Simulation summary

Q: What does DFT-HSE06 give for MgGeN$_2$(010) (P2$_1$/c) (9.8 Å film)?
A: The conduction band minimum below the vacuum level is 2.71 eV.

Task: estimate the DFT-HSE06 result for Rb$_2$VSe$_5$(001) (C2) (14.8 Å film) (remark: not the ground state).
Answer: conduction band minimum below the vacuum level 4.14 eV

Task: estimate the DFT (LDA) result for AgIBr$_2$(100) (C2/m) (3.7 Å film).
Answer: conduction band minimum below the vacuum level 4.89 eV

Q: What does DFT-PBEsol give for rock-salt PbPo(001) (9.9 Å film)?
A: The conduction band minimum below the vacuum level is 4.00 eV.

Q: What does HSEsol give for K$_2$SnBr$_4$(100) (C2/m) (18.6 Å film)?
A: The conduction band minimum below the vacuum level is 2.48 eV.

Task: estimate the DFT-PBEsol result for PbCdSTe(11$\bar{2}$0) (R3m) (8.4 Å film).
Answer: conduction band minimum below the vacuum level 3.72 eV

Task: estimate the mBEEF result for CdAlSbSe(11$\bar{2}$0) (R3m) (19.5 Å film).
Answer: conduction band minimum below the vacuum level 4.14 eV

Task: estimate the HISS result for CaMgSb(100) (I4/mmm) (8.8 Å film).
Answer: conduction band minimum below the vacuum level 3.64 eV

Q: What does r2SCAN+D3(BJ) give for a nanosheet of WMoS$_2$Te$_2$ (Pm) (1 layer) (remark: doubtful)?
A: The conduction band minimum below the vacuum level is 4.73 eV.

Task: estimate the HSE12 result for a (010)-oriented surface of Rh$_2$O$_3$(II) (10.3 Å film).
Answer: conduction band minimum below the vacuum level 5.06 eV

Q: What does rVV10 give for a nanosheet of MoSeTe (Pnnm) (3 layers)?
A: The conduction band minimum below the vacuum level is 4.12 eV.

Task: estimate the DFT-PBEsol result for a Sc substitutional on Y (ScY) in a sheet of Y$_2$CI$_2$ (1 in 14).
Answer: conduction band minimum below the vacuum level 4.66 eV

Task: estimate the HSE06+D3 result for a nanosheet of Sn$_2$TeS$_6$ (P$\bar{3}$1m) (1 layer).
Answer: conduction band minimum below the vacuum level 4.71 eV

Task: estimate the TM result for Sc$_6$TeO$_{12}$(11$\bar{2}$0) (R$\bar{3}$) (9.2 Å film) (remark: doubtful: the result may have an error that comes from the set-up or the analysis).
Answer: conduction band minimum below the vacuum level 3.36 eV

Q: What does rVV10 give for a sheet of HfSeHBr (R3m) (2 layers) (remark: doubtful)?
A: The conduction band minimum below the vacuum level is 5.23 eV.

Q: What does mTASK give for the (101) surface of AuAlS2 (P42/m) (4.2 Å film)?
A: The conduction band minimum below the vacuum level is 2.95 eV.

Q: What does DFT-HSE06 give for ordered ZnS$_{0.25}$Te$_{0.75}$(100) (I$\bar{4}$2m) (8.8 Å film)?
A: The conduction band minimum below the vacuum level is 3.51 eV.

Task: estimate the DFT-r2SCAN result for MnSe$_2$O$_5$(001) (C2/c) (12.7 Å film).
Answer: conduction band minimum below the vacuum level 3.04 eV

Task: estimate the r2SCAN+rVV10 result for a nanosheet of Pb$_2$SBr$_2$ (Cmcm) (2 layers).
Answer: conduction band minimum below the vacuum level 3.22 eV

Q: What does EV93 give for a nanosheet of UB$_2$O$_6$ (C2/c) (2 layers)?
A: The conduction band minimum below the vacuum level is 5.05 eV.

Q: What does DFT-r2SCAN give for SnGe$_4$SSe$_4$(11$\bar{2}$0) (R3m) (7.9 Å film)?
A: The conduction band minimum below the vacuum level is 3.96 eV.

Q: What does r2SCAN+rVV10 give for SrSn$_2$Te$_3$(110) (Pmc2$_1$) (8.0 Å film)?
A: The conduction band minimum below the vacuum level is 3.44 eV.

Task: estimate the DFT-r2SCAN result for In$_6$P$_5$As(100) (C2) (12.5 Å film).
Answer: conduction band minimum below the vacuum level 4.05 eV

Q: What does DFT-HSE06 give for ordered Mg$_{0.5}$Zn$_{0.5}$S(001) (Pnma) (20.6 Å film)?
A: The conduction band minimum below the vacuum level is 3.06 eV.

Task: estimate the BEEF-vdW result for a sheet of ZrSn2Se6 (R-3) (2 layers).
Answer: conduction band minimum below the vacuum level 5.98 eV

Task: estimate the DFT-HSE06 result for the (010) surface of MgCdSSe (Pm) (10.4 Å film).
Answer: conduction band minimum below the vacuum level 3.60 eV

Task: estimate the DFT-PBEsol result for AgBSe$_2$(110) (I$\bar{4}$2d) (4.0 Å film).
Answer: conduction band minimum below the vacuum level 3.73 eV

Q: What does DFT-PBEsol give for the (110) surface of Pb4Se3Te (P4/mmm) (6.2 Å film)?
A: The conduction band minimum below the vacuum level is 3.42 eV.

Q: What does DFT-PBEsol give for the (001) surface of Y2Te3 (Fddd) (6.4 Å film)?
A: The conduction band minimum below the vacuum level is 3.76 eV.

Q: What does DFT-PBEsol give for a thin film exposing the (110) face of MgGeO$_3$ (about 8 Å thick)?
A: The conduction band minimum below the vacuum level is 4.26 eV.

Q: What does r2SCAN+D3(BJ)-ATM give for Cs$_2$TeCl$_4$I$_2$(101) (I4/mmm) (12.5 Å film)?
A: The conduction band minimum below the vacuum level is 3.76 eV.

Task: estimate the HISS result for a nanosheet of Sn$_2$GeS$_2$Se$_4$.
Answer: conduction band minimum below the vacuum level 5.26 eV